elementary step SiF$_3$N(CH$_3$)$_2$* → SiF$_2$N(CH$_3$)$_2$* + F* on the Si-terminated (011) surface of IrSi (axes b < a < c) | r2SCAN+rVV10//rev-vdW-DF2 (remark: not checked against measurements) | reaction energy (each species adsorbed separately): -1.78 eV
gaseous AgCl, name: silver monochloride | B2GP-PLYP-D3(BJ)//ωB97X-D3(BJ) (remark: not checked against measurements) | adiabatic ionization energy: 9.86 eV | vertical electron affinity: 1.43 eV | adiabatic electron affinity: 1.53 eV | anion vertical detachment energy: 1.65 eV
amorphous Al2O3 with 7.2 F per nm², reaction aniline → NHPh* + H* (by N-H scission), 1.11 nm² cell | HSE06-D3(BJ)//r2SCAN+rVV10 (remark: r2SCAN+rVV10 missed its lab check on barriers; includes a rearrangement of the surface; one patch of a glass that a learned potential made; the slab has a lower form) | activation barrier (from the adsorbed state): 1.91 eV
wurtzite ZnO (0001) slab model (space group P63mc, 4 cation layers, no substrate), 2×2 cell, with 2 × (OH⁻ added on the positive face and H⁺ added on the negative face) per 36 Å² cell | r2SCAN+rVV10 (remark: the same calculation in HSE06 missed its lab check; sensitive to the arrangement of H; the k-mesh can miss a band edge) | ionisation energy (from the bulk band edge, polarization's positive face): 4.21 eV | ionisation energy (from the bulk band edge, polarization's negative face): 4.95 eV
amorphous In-Ga-Zn oxide (In:Ga:Zn = 4:2:3), O atom (bonded to 1 Ga and 2 Zn; 2.71 Å from the defect) at an O vacancy holding one H (charge -1; as H on metal; the missing O was bonded to 2 In and 1 Zn; nearest metals In at 1.7 Å, In at 2.1 Å, Zn at 2.1 Å, In at 3.4 Å and In at 3.5 Å) | r2SCAN (remark: such values missed their lab check; a learned potential made the glass; metals trap two of the electrons, and in HSE06 such forms are almost never as stable as charge +1) | quadrupole coupling C_Q of ¹⁷O: 4.44 MHz | field-gradient asymmetry η: 0.39
otherwise passivated Si(110):H surface, reaction Si2H5* + H* → SiH2* + SiH4(g) (elimination from an adsorbed fragment; the group's SiH3 leaves with the other site's H, and its Si atom bonds to that site) at two bonded surface atoms (Ge-Si2H5 and Ge-H), 1.25 nm² cell | transition-state theory on rev-vdW-DF2//r2SCAN+rVV10 (remark: not checked against measurements; a lower path may exist) | log10 of the rate constant of crossing the barrier in s⁻¹ (400 °C): -3.5 | log10 of the rate constant of crossing the barrier in s⁻¹ (600 °C): 0.5 | log10 of the rate constant of crossing the barrier in s⁻¹ (800 °C): 3.1 | log10 of the rate constant of crossing the barrier in s⁻¹ (1000 °C): 4.8
gas-phase protolysis Ru(EtCp)2 + HCOOH → Ru(EtCp)(HCOO) + EtCpH, EtCpH: 1-ethylcyclopentadiene | transition-state theory with Eckart tunneling on ωB97M-V//ωB97X-D3(BJ) (remark: this method missed its lab check on rates) | log10 of the reaction probability per collision (100 °C, high-pressure limit): -30.0 | log10 of the reaction probability per collision (200 °C, high-pressure limit): -24.8 | log10 of the reaction probability per collision (300 °C, high-pressure limit): -21.4 | log10 of the reaction probability per collision (400 °C, high-pressure limit): -18.9
NiSi2 [Fm-3m], Si on Ni's site | RPBE + dilute-defect thermodynamics (remark: not checked against measurements; the real crystal may never be dilute in its defects) | effective formation energy at low temperature (stoichiometric crystal): 0.96 eV